a-InGaZnO4 (low density, 4.75 g/cc), Ga atom (neighbours O at 1.80, 1.86 and 1.97 Å; H at 1.56 Å; nearest metal Zn at 2.78 Å; 1.56 Å from the defect) at interstitial H (charge -1; as H on metal; nearest metals Ga at 1.6 Å, Zn at 2.4 Å, Ga at 3.3 Å, Zn at 3.4 Å and Zn at 3.5 Å); HSE06 ΔSCF on r2SCAN geometries (remark: not checked against measurements; a learned potential made the glass; usually not the lowest form at this charge; without the cell's charged background, about 0.2 eV higher per unit of positive charge); Ga 2p XPS binding energy shift vs. the mean over Ga atoms in the defect-free film -0.45 eV